Simulation summary

* hexagonal Sn₃Pt₂ in #194: r²SCAN (remark: metallic, and in good metals electrons carry most of the heat) electronic part of the thermal conductivity at 300 K derived from the electrical resistivity via the W–F law 49 W m⁻¹ K⁻¹, bulk/shear modulus ratio 3.38, longitudinal wave velocity 3.81 km/s, transverse speed of sound 1.75 km/s, average elastic wave velocity vm 1.98 km/s, ΘD 211 K, amorphous limit of the lattice thermal conductivity 0.52 W m⁻¹ K⁻¹
* NaBi3O2(AsO4)2 in P1: r²SCAN convex hull distance ΔE_hull 0.0 meV atom⁻¹, atomisation energy per atom 4.12 eV per atom, ρ_calc 6.75 g cm⁻³, formation energy with SOC -1.395 eV per atom
* orthorhombic Ga₂CaO₄ in #40: r2SCAN shifted to the HSE06 gap optical absorption edge at 1 μm⁻¹ (direct transitions only) 4.68 eV, computed absorption onset energy minus bandgap 0.31 eV, optical absorption edge at 10 μm⁻¹ (direct transitions only) 5.36 eV, direct-transition absorption coefficient α(589 nm) 0.00 per μm, photovoltaic efficiency limit of a 0.5 μm film from direct optical transitions 0.0 %
* rhombohedral YAg₂KBr₆ in #146: r2SCAN+rVV10 convex hull distance ΔE_hull 41 meV atom⁻¹, atomisation energy per atom 3.45 eV per atom, ρ_calc 4.47 g cm⁻³
* monoclinic GaNaTeSe in #9: r2SCAN+rVV10 electron DOS mass mde 0.24 m₀, Nc at 300 K 2.9e+18 cm⁻³, energy separation to the next conduction band 0.73 eV, effective mass (holes) 0.62 m₀, density of states effective mass of holes 0.65 m₀, effective valence band density of states (300 K) 1.3e+19 cm⁻³
* orthorhombic PaCuRbTe₃ in #63: r2SCAN+rVV10 V/N 33.3 Å3/atom
* monoclinic Mo₂LiSbO₈ in #15: r²SCAN shortest Mo–O bond length 1.73 angstrom, shortest Sb–O bond length 2.02 angstrom, shortest Li–O bond length 2.07 angstrom
* monoclinic Sn₂NpRb₃Te₆ in #12: r2SCAN+rVV10 formation enthalpy -0.90 eV per atom